{"formula": "Cu4TiGeSe6", "sg": "Cm", "xc": "DFT (PBEsol)", "remark": "doubtful: it relaxed to a cell whose proportions differ from the given one's by over 8%", "E_mix (ref. Cu2GeSe3 and Cu2TiSe3, both Imm2) [meV/atom]": 1.448}